First-principles data

Task: estimate the r²SCAN result for SrMgRh2Ga2 in P-3m1.
Answer: Im ε$_{inter}$ at ħω = 3 eV 7.6 and Im ε$_{inter}$ at ħω = 5 eV 4.1

Task: estimate the r²SCAN result for Al$_{2}$Pd$_{4}$Sr$_{3}$ in C2/m.
Answer: Im ε$_{inter}$ at ħω = 3 eV 5.8 and Im ε$_{inter}$ at ħω = 5 eV 3.7

Q: What does r²SCAN give for CaCoLa$_{2}$Y in P4/mmm?
A: The Im ε$_{inter}$ at ħω = 3 eV is 10 and the Im ε$_{inter}$ at ħω = 5 eV is 3.4.

Task: estimate the r²SCAN result for AlHf$_{3}$ in Pm-3m.
Answer: Im ε$_{inter}$ at ħω = 3 eV 16 and Im ε$_{inter}$ at ħω = 5 eV 6.9

Task: estimate the r²SCAN result for CuGa$_{2}$Ni$_{9}$ in P4/mmm.
Answer: Im ε$_{inter}$ at ħω = 3 eV 8.9 and Im ε$_{inter}$ at ħω = 5 eV 7.5

Task: estimate the r²SCAN result for C$_{2}$InZr$_{4}$ in R-3m.
Answer: Im ε$_{inter}$ at ħω = 3 eV 15 and Im ε$_{inter}$ at ħω = 5 eV 9.1

Task: estimate the r²SCAN result for CaMg4In15 in P4/mmm.
Answer: Im ε$_{inter}$ at ħω = 3 eV 5.3 and Im ε$_{inter}$ at ħω = 5 eV 1.4

Q: What does r²SCAN give for AgPt$_{2}$Rh in R-3m?
A: The Im ε$_{inter}$ at ħω = 3 eV is 12 and the Im ε$_{inter}$ at ħω = 5 eV is 4.7.

Task: estimate the r²SCAN result for Ca$_{5}$Cu$_{2}$Mg in Immm.
Answer: Im ε$_{inter}$ at ħω = 3 eV 2.6 and Im ε$_{inter}$ at ħω = 5 eV 2.7

Q: What does r²SCAN give for Nb2Rh4Zn3 in C2/m?
A: The Im ε$_{inter}$ at ħω = 0.5 eV is 43, the Im ε$_{inter}$ at ħω = 0.75 eV is 39, the Im ε$_{inter}$ at ħω = 1 eV is 33, the Im ε$_{inter}$ at ħω = 1.25 eV is 33, the Im ε$_{inter}$ at ħω = 1.5 eV is 31 and the Im ε$_{inter}$ at ħω = 2 eV is 28.

Q: What does r²SCAN give for AlGa$_{4}$La in Cmcm?
A: The Im ε$_{inter}$ at ħω = 0.5 eV is 134, the Im ε$_{inter}$ at ħω = 0.75 eV is 81, the Im ε$_{inter}$ at ħω = 1 eV is 65, the Im ε$_{inter}$ at ħω = 1.25 eV is 52, the Im ε$_{inter}$ at ħω = 1.5 eV is 41 and the Im ε$_{inter}$ at ħω = 2 eV is 24.

Task: estimate the r²SCAN result for CaPt2Au3 in P6/mmm.
Answer: Im ε$_{inter}$ at ħω = 3 eV 11 and Im ε$_{inter}$ at ħω = 5 eV 4.7

Q: What does r²SCAN give for Ge$_{4}$InSr$_{2}$Zn$_{3}$ in P-4m2?
A: The Im ε$_{inter}$ at ħω = 3 eV is 21 and the Im ε$_{inter}$ at ħω = 5 eV is 6.2.

Q: What does r²SCAN give for RhIrZn4Si2 in P-6m2?
A: The Im ε$_{inter}$ at ħω = 0.5 eV is 10, the Im ε$_{inter}$ at ħω = 0.75 eV is 14, the Im ε$_{inter}$ at ħω = 1 eV is 8.6, the Im ε$_{inter}$ at ħω = 1.25 eV is 8.3, the Im ε$_{inter}$ at ħω = 1.5 eV is 8.5 and the Im ε$_{inter}$ at ħω = 2 eV is 11.

Task: estimate the r²SCAN result for BNi$_{4}$Zn in Immm.
Answer: Im ε$_{inter}$ at ħω = 3 eV 8.8 and Im ε$_{inter}$ at ħω = 5 eV 7.2

Q: What does r²SCAN give for Pd$_{3}$Y$_{3}$Zn in Cmcm?
A: The Im ε$_{inter}$ at ħω = 3 eV is 7.2 and the Im ε$_{inter}$ at ħω = 5 eV is 6.7.